Computed values

formula & symmetry & case & method & remark & result \\
\hline
Na$_{2}$AgCl$_{3}$ & Immm & - & DFT (PBEsol) & - & static k value 8 \\
Ca$_{4}$Sb$_{2}$N & - & (100)-oriented film, around 10 Å in thickness, indices relative to the ordered structure's axes, outermost Ca exchanged for Ba & DFT (PBEsol) & - & average nearest-neighbor distance ⟨d$_{NN}$⟩ 2.641 angstrom; separation of the outermost nuclei along the surface normal 8.474 angstrom; d$_{NN}$ between a substituted site and the rest of the film 2.769 angstrom \\
ZrMo$_{3}$C$_{2}$N$_{2}$ & C2/m & neutral Mo-on-N antisite defect, pure-element reservoirs, 32-atom supercell & r2SCAN+rVV10 & doubtful: it includes the strain energy of another functional's geometry & defect formation enthalpy ΔH$_{f}$ 8.0 eV \\
MnCuGa(11$\bar{2}$0) & P6$_{3}$/mmc & t$_{film}$ = 8.2 Å & r2SCAN meta-GGA & - & net magnetic moment μ 1.3 Bohr magnetons per atom \\
Y$_{8}$Ge$_{3}$PS$_{4}$ & R$\bar{3}$m & neutral interstitial Y, supercell of 32 atoms & DFT-LDA & - & density of states N(E) averaged over approximately E$_{F}$ ± 0.4 eV 0.287 states/eV per atom \\
AlIn$_{2}$B$_{3}$P$_{3}$Sb$_{3}$ & P31m & - & HSE06 hybrid DFT & - & mass density 4.974 g/cm³; average nearest-neighbor distance ⟨d$_{NN}$⟩ 2.187 angstrom; a-axis length 6.648 angstrom; unit-cell parameter c 6.518 angstrom; average nearest-neighbor distance around In (CN = 4) 2.567 angstrom; average nearest-neighbor distance around Al (CN = 4) 2.419 angstrom \\
TiAgIn & C2/m & - & HSE06 hybrid DFT & doubtful: it includes the strain energy of another functional's geometry & ΔE$_{f}$ -0.1 eV atom⁻¹ \\
HfSn2S4Se2 & C2/m & - & BEEF-vdW & - & ΔE$_{f}$ -0.7 eV atom⁻¹ \\
BaInTaO5 & C2/c & neutral In-on-Ta antisite, 32-atom cell, from the pure elements & LAK & doubtful: it includes the strain energy of another functional's geometry & defect formation enthalpy ΔH$_{f}$ 9.5 eV \\
MgAg$_{6}$Al & P4/mmm & neutral Ag vacancy (site 1 of 2), supercell of 32 atoms & HISS & - & density of states N(E) averaged over approximately E$_{F}$ ± 0.4 eV 0.248 states/eV per atom \\
CdZn$_{5}$S$_{6}$ & Cm & neutral Zn vacancy (site 4 of 5), supercell of 24 atoms & r2SCAN meta-GGA & doubtful: the moment doesn't fit the electron count, so bands are partly filled on this k-mesh & total magnetization of the cell 1.661 Bohr magnetons; highest spin magnetic moment among all atomic sites 0.320 Bohr magnetons \\
MnNiSn(110) & F$\bar{4}$3m & t$_{film}$ = 6.1 Å & DFT-LDA & doubtful & electron spin polarization in an energy window around E$_{F}$ -18.82 % \\
Y$_{6}$Co$_{3}$PdAu$_{2}$C$_{3}$ & C2/m & - & DFT (PBEsol) & - & ΔE$_{f}$ -0.6 eV atom⁻¹ \\
Sn$_{4}$Zn$_{4}$Te$_{3}$Se$_{5}$ & Cmm2 & - & rev-vdW-DF2 & - & refractive index at 193 nm 1.581; extinction coefficient κ (λ = 193 nm) 1.941 \\
Hf$_{5}$Fe$_{4}$Pd(101) & P4/mmm & t$_{film}$ = 12.1 Å & HSE06 hybrid DFT & - & work function 3.9 eV \\
BaRh2Zn & R-3m & - & r2SCAN meta-GGA & - & a-axis length 4.450 angstrom; unit-cell parameter c 16.46 angstrom; mass density 7.211 g/cm³; average nearest-neighbor distance ⟨d$_{NN}$⟩ 2.656 angstrom; shortest interatomic contact 2.574 angstrom \\
BaMnP & P4/nmm & As substituting for P, 1 in every 8 substituted & r2SCAN meta-GGA & - & density of states N(E) averaged over approximately E$_{F}$ ± 0.4 eV 0.604 states/eV per atom; electron spin polarization in an energy window around E$_{F}$ -28.70 %; total magnetization of the cell 14.59 Bohr magnetons; highest spin magnetic moment among all atomic sites 2.242 Bohr magnetons \\
Mg$_{4}$ZrNb$_{3}$N$_{8}$ & R$\bar{3}$m & Pb substituting for Nb, 1 in every 6 substituted & r2SCAN+SOC & doubtful: it includes the strain energy of another functional's geometry & substitution energy E$_{sub}$ 6.7 eV \\
ScSCl & Pmmn & sheet, 2 layers & TPSS & doubtful & CBM effective mass 0.81 mₑ \\
Ca4IrRh2PtSi4 & Pm & - & MACE-MPA-0 (machine-learned potential) & - & average volume per atom 20 Å^3/atom \\
TiSnSe$_{4}$ & P2/c & two-dimensional structure, 2 layers thick & MGGAC & - & EA 5.6 eV \\
LiHSe & Cc & neutral H vacancy, supercell of 72 atoms & DFT (PBEsol) & - & total magnetization of the cell 0.977 Bohr magnetons; highest spin magnetic moment among all atomic sites 0.344 Bohr magnetons \\
MgSn2Pb2Se5 & Cm & - & DFT (PBEsol) & - & enthalpy of mixing ΔH$_{mix}$ from the C2/m end members MgPb$_{4}$Se$_{5}$ and MgSn$_{4}$Se$_{5}$ 1.821 meV per atom \\
CoPt$_{3}$ & P4/mmm & - & PET-OMat-S (machine-learned potential) & - & G$_{Hill}$ 79.13 GPa; Hill Young's modulus E$_{H}$ 210.1 GPa; C$_{11}$ 374.5 GPa; C$_{12}$ 102.1 GPa; C$_{13}$ 153.8 GPa; C$_{33}$ 263.9 GPa \\